Computed values

- Br₈Ga₂InRb (space group P3̄, #147): r2SCAN+rVV10 absolute value of the nuclear quadrupole coupling constant of indium 57.4 MHz, highest ν_NQR(In) 9.57 MHz, Vzz at the Ga nucleus -0.48 ×10²¹ V/m², electric field gradient asymmetry η at the gallium nucleus 0.00, absolute value of the nuclear quadrupole coupling constant of gallium 2.00 MHz, highest ν_NQR(Ga) 0.998 MHz